Calculated properties

1. AlN(0001) with its top Al layer fully capped by NH$_2$ and NH$_3$ in a 3:1 ratio, C atom (in CHF2; bonded to H and 2 F, and to N of the surface) of reacted CF2 (turned into CHF2 (with H from the slab, on N)), 1.00 nm⁻² coverage: r2SCAN on r2SCAN+rVV10 geometries (remark: the slab has an unscreened polarization field; other products may be lower) Q$_{Bader}$ of C (ground state) 1.51 e, q$_{Bader}$(C) with the core hole (hole charge included) 0.39 e, ΔN$_{Bader}$ of the adsorbate (core-hole state minus ground state, overestimates charge transfer) 0.95
2. amorphous oxide with a metal composition of In:Ga:Zn = 3:1:2, O atom (neighbours In at 2.09 Å (which has 5 O), In at 2.16 Å (6 O), In at 2.19 Å (6 O); 3.59 Å from the defect) at an O vacancy (charge +2; the missing O was bonded to 2 In and 1 Ga; nearest metals Ga at 2.4 Å, In at 2.6 Å, Ga at 3.2 Å, In at 3.3 Å and Zn at 3.4 Å): LAK with a full core hole on r2SCAN geometries (remark: such values missed their lab check; a learned potential made the glass) ΔE$_{onset}$ (O K-edge XAS, relative to the same atom without the defect) 0.23 eV, O K-edge NEXAFS centroid shift referenced to the same atom without the defect -0.01 eV